Simulation summary

Calculations on CuAl2S4 in P-42m with DFT (r2SCAN) yield a magnetic moment per atom of 0.14 μ_B/atom.

Calculations on orthorhombic Mg5Au2Ga in Pbam with DFT (r2SCAN) yield an ε′(633 nm) of -24 and an imaginary permittivity ε″ at 633 nm of 21.

With DFT (r2SCAN), we obtain for TlBa2ReO6 in R-3 a computed Eg^dir (with SOC) of 1.55 eV.

With hybrid DFT (HSE06), we obtain for trigonal RbLiUCl6 in P-31c a computed bandgap of 3.31 eV.

With DFT (r2SCAN), we obtain for trigonal Ti3PO2 in P-3m1 an ε′(633 nm) of -12 and an imaginary permittivity ε″ at 633 nm of 16.

Calculations on trigonal Ca2Pd12As7 in P-3 with DFT (r2SCAN) yield a N(EF) of 0.55 per eV per atom.

Calculations on orthorhombic SrCaCuGe2Si in Fmmm with DFT (r2SCAN) yield a Si 3p PDOS per atom integrated over occupied states of 3.5 and a silicon 3p band centre (filled states only, Fermi level at zero) of -2.77 eV.

Calculations on orthorhombic Sr3Pd4Ge4 in Immm with DFT (r2SCAN) yield a resistivity–mean free path product along the worst axis of 50.7 ×10⁻¹⁶ Ω m².

With DFT (r2SCAN), we obtain for colusite Cu13Ge3MoS16 a N(EF) of 0.30 per eV per atom.

Calculations on Ca5LaAu6 in Cmmm with DFT (r2SCAN) yield a plasma frequency of 4.76 eV, a Fermi velocity vF (rms) of 5.72 ×10⁵ m/s, a ρ0λ product of 13.3 ×10⁻¹⁶ Ω m², a minimum plasma frequency of 4.53 eV, an ωp,max of 4.96 eV and a resistivity–mean free path product along the best axis of 12.1 ×10⁻¹⁶ Ω m².

Calculations on Hf2PbC MAX phase with DFT (r2SCAN) yield a PDOS(EF) of hafnium 5d orbitals per eV per atom of Hf of 0.49, a PDOS(EF) of lead 6s orbitals per eV per atom of Pb of 0.046, a PDOS(EF) of lead 6p orbitals per eV per atom of Pb of 0.29 and a PDOS(EF) of carbon 2p orbitals per eV per atom of C of 0.061.

With DFT (r2SCAN), we obtain for monoclinic Sr2Ag3Au2 in C2/m a C46 of -2.6 GPa.

With hybrid DFT (HSE06), we obtain for tetragonal KNaTl2Br8 in I-4 a computed bandgap of 2.52 eV.

Calculations on tetragonal Ba4Fe2S4I5 in I4/m with r2SCAN+rVV10 yield a slope of Eg versus pressure of -60.6 meV/GPa, a computed band-gap deformation potential dE_g/d ln V of 1.89 eV, a computed volume deformation potential of the minimum direct band gap of 2.04 eV, a fractional change in magnetic moment per fractional change in volume of 0.14 and a B of 31.1 GPa.

Calculations on orthorhombic La2Mo2O7 in Pnnm with r2SCAN+U yield a Bader partial charge averaged over La sites of 2.20 e, a Bader partial charge averaged over Mo sites of 2.27 e and a Bader partial charge averaged over O sites of -1.28 e.

With DFT (r2SCAN), we obtain for ScCr6Si6 in P6/mmm a N(EF) of 0.54 per eV per atom.

Calculations on Ta4MoS8 in P63/mmc with DFT (r2SCAN) yield a shear modulus of 72.0 GPa, a Young's modulus of 174 GPa, a negative ratio of transverse to axial strain of 0.21, a density of 7.54 g/cm³, a B of 97.2 GPa and a universal anisotropy factor AU of 0.17.

With DFT (r2SCAN), we obtain for tetragonal CrHfN2 in I4_1/amd a shear modulus of 159 GPa, a Young's modulus of 390 GPa, a negative ratio of transverse to axial strain of 0.23, a density of 10.2 g/cm³, a B of 237 GPa and a universal anisotropy factor AU of 0.15.

Calculations on monoclinic CaCrAl11 in C2/m with DFT (r2SCAN) yield a C11 of 158 GPa, a C12 of 40.0 GPa, a C13 of 43.1 GPa, a C22 of 154 GPa, a C23 of 57.4 GPa and a C33 of 122 GPa.

Calculations on tetragonal LaNiRhAl2 in P4/nmm with DFT (r2SCAN) yield a Bader partial charge averaged over La sites of 1.50 e, a Bader partial charge averaged over Ni sites of -2.26 e, a Bader partial charge averaged over Rh sites of -1.89 e and a Bader partial charge averaged over Al sites of 1.32 e.

Calculations on trigonal Cs3BaPb2Br9 in P-3m1 with hybrid DFT (HSE06) yield a computed smallest direct gap of 3.66 eV, a computed fundamental gap including spin–orbit effects of 2.72 eV and a computed Eg^dir (with SOC) of 2.72 eV.

Calculations on rhombohedral Co2CrTi3(PO4)6 in R3 with r2SCAN+U yield a C15 of 1.0 GPa.

With DFT (r2SCAN), we obtain for cubic La4Pd12Pt in Im-3m an E_form of -0.80 eV atom⁻¹.

Calculations on orthorhombic NaScB14 in Imma with DFT (r2SCAN) yield an E_form of -0.27 eV atom⁻¹.

With r2SCAN+rVV10, we obtain for monoclinic C13H15FN2O2 in C2/c an avg. Bader vol. (C) of 10.0 Å^3, an avg. Bader vol. (H) of 4.5 Å^3, an avg. Bader vol. (O) of 20.1 Å^3, an avg. Bader vol. (N) of 15.4 Å^3 and an avg. Bader vol. (F) of 15.9 Å^3.

With r2SCAN+rVV10, we obtain for monoclinic C14H18Cl4 in P2_1/c a Bader partial charge averaged over C sites of 0.02 e, a Bader partial charge averaged over H sites of 0.06 e and a Bader partial charge averaged over Cl sites of -0.32 e.

Calculations on hexagonal CaPtZn in P6_3/mmc with DFT (r2SCAN) yield a magnitude of CQ(Zn) of 28.5 MHz and a maximum zinc nuclear quadrupole resonance (NQR) frequency of 8.54 MHz.

With hybrid DFT (HSE06), we obtain for orthorhombic RbMnAsO in Pmc2_1 a computed bandgap of 0.64 eV.

With DFT (r2SCAN), we obtain for ScRu2Al in Imm2 a principal component of the electric field gradient at the scandium site of -2.89 ×10²¹ V/m², an EFG asymmetry (Sc) of 0.92, a magnitude of CQ(Sc) of 15.4 MHz, a maximum scandium nuclear quadrupole resonance (NQR) frequency of 2.99 MHz, a principal component of the electric field gradient at the aluminum site of -1.29 ×10²¹ V/m² and an EFG asymmetry (Al) of 0.20.

With DFT (r2SCAN), we obtain for La2Al3 in Fdd2 a resistivity–mean free path product along the worst axis of 40.5 ×10⁻¹⁶ Ω m².

Calculations on trigonal Y3Rh9B2As in P-3m1 with DFT (r2SCAN) yield an ε′(633 nm) of 1.2 and an imaginary permittivity ε″ at 633 nm of 29.

Calculations on monoclinic Sr2Ag(PO4)2 in C2/m with DFT (r2SCAN) yield a C46 of 9.2 GPa.